crystal, space group, system, functional, remark, energy of formation [eV]
monoclinic As5 In6 P1, Cm, "neutral indium vacancy (site 3 of 6), 36-atom supercell, elemental reference states", r²SCAN+D3(BJ), doubtful: it includes the strain energy of another functional's geometry, 4.05
monoclinic Ge3 Si4, Cm, "neutral antisite silicon on the germanium sublattice (site 3 of 6), 42-site supercell, μ_Si at the Si-rich limit", MACE-MPA-0 (machine-learned potential), -, 0.05
Cd2SeTe, P3m1, "neutral Cd vacancy (next to 3 Se and 1 Te), 36-atom cell, from the pure elements", DFT (PBEsol), -, 2.57
PbS2, I4/mcm, "neutral S interstitial, 24-atom cell, S-rich", rSCAN, doubtful: it includes the strain energy of another functional's geometry, 1.82